First-principles data

At the r²SCAN level, Mg4Pt2Au3 in C2/m, monoclinic shows a formation energy per atom of -0.65 eV/atom.
At the r²SCAN level, Co3Ga in Fm-3m, cubic shows a formation energy per atom of -0.08 eV/atom.
At the r²SCAN level, Y4InSi3 in Pmm2, orthorhombic shows a formation energy per atom of -0.79 eV/atom.
At the r2SCAN+U level, Mg10FeO11 in P-1, triclinic shows a formation energy per atom of -2.90 eV/atom.
According to r²SCAN, Nb2Co2InBi in I-42d has a formation energy per atom of -0.06 eV/atom.
At the r²SCAN level, Hf4Ni2SbAs in Pm, monoclinic shows a formation energy per atom of -0.69 eV/atom.
At the r²SCAN level, K3PaSi2O8 in P-3m1 shows a formation energy per atom of -2.92 eV/atom.
According to r²SCAN, Nb3Ru4Zn in P4/mmm, tetragonal has a formation energy per atom of -0.35 eV/atom.
According to r²SCAN, Sc8As3PS4 in R-3m, rhombohedral has a formation energy per atom of -1.89 eV/atom.
At the r²SCAN level, Sc2FeIrGa4 in Amm2, orthorhombic shows a formation energy per atom of -0.58 eV/atom.
According to r²SCAN, CoPt2Zn8 in Immm has a formation energy per atom of -0.30 eV/atom.
According to r²SCAN, Ag5Mg3F12 in P-62m has a formation energy per atom of -2.37 eV/atom.
According to r2SCAN+rVV10, Rb5KI6 in C2/m, monoclinic has a formation energy per atom of -1.71 eV/atom.
At the r²SCAN level, Ca4YAg5 in P4/mmm, tetragonal shows a formation energy per atom of -0.29 eV/atom.
According to r²SCAN, SrCa2Au2 in P4/mbm, tetragonal has a formation energy per atom of -0.68 eV/atom.
According to r²SCAN, ZrRu3Ga2 in P-3m1 has a formation energy per atom of -0.55 eV/atom.
According to r2SCAN+rVV10, C8H20I4N2Pb in P2_1/c, monoclinic has a formation energy per atom of -0.30 eV/atom.
At the r2SCAN+U level, Mg2VO2(BO3) in Pbam shows a formation energy per atom of -2.88 eV/atom.
At the r²SCAN level, V3Ru4Si in R-3m, rhombohedral shows a formation energy per atom of -0.49 eV/atom.
At the r²SCAN level, Fe2RhPt in Pmmm, orthorhombic shows a formation energy per atom of -0.27 eV/atom.
At the r²SCAN level, NbRh3Zn2 in Cmmm shows a formation energy per atom of -0.58 eV/atom.
At the r2SCAN+rVV10 level, C11H12Cl2N2OS in P-1, triclinic shows a formation energy per atom of -0.17 eV/atom.
At the r²SCAN level, Ag2CuF6 in P2_1/c, monoclinic shows a formation energy per atom of -1.46 eV/atom.
According to r2SCAN+rVV10, C16H11ClN2O4 in P-1 has a formation energy per atom of -0.15 eV/atom.
At the r2SCAN+rVV10 level, C7H8BrNO2 in P21/c shows a formation energy per atom of -0.36 eV/atom.
At the r2SCAN+U level, K3NpBr6 in P2_1/c, monoclinic shows a formation energy per atom of -1.99 eV/atom.
At the r²SCAN level, V2Ir3Zn in P4/mmm shows a formation energy per atom of -0.51 eV/atom.
According to r2SCAN+rVV10, TlSbCl4 in P2_1/c, monoclinic has a formation energy per atom of -1.15 eV/atom.
According to r²SCAN, CuZnGa4 in I4/mcm, tetragonal has a formation energy per atom of -0.01 eV/atom.
According to r²SCAN, CaMnIn4S8 in R3m has a formation energy per atom of -1.00 eV/atom.
According to r²SCAN, Ba5Pt in Cm, monoclinic has a formation energy per atom of -0.31 eV/atom.
According to r²SCAN, MnCoSb in P4/nmm, tetragonal has a formation energy per atom of -0.17 eV/atom.